DFT results

Crystal & Symmetry & Method & Result & experimental value \\
\hline
Ti2VCo3H5 & P4/nmm & r2SCAN & bulk modulus 176 GPa & - \\
GeO₆Zr₂ & #13 & r2SCAN & formation energy -3.07 eV per atom & - \\
orthorhombic chromium nitride & #59 & PBEsol & modulus of elasticity in shear 153 GPa; elastic modulus 387 GPa & CrN (Fm-3m): Young's modulus 400 GPa (298 K) \\
LaMg3N3 & Pnma & r2SCAN & magnetic moment 0.00 Bohr magnetons per atom & - \\